Calculated properties

Nb2Tc [I4/mmm], compare: elements; RPBE; DFT-RPBE band gap energy E_g 0.00 eV
Ti2NiB2 [Cmmm], compare: mixture; RPBE; DFT-RPBE band gap energy E_g 0.00 eV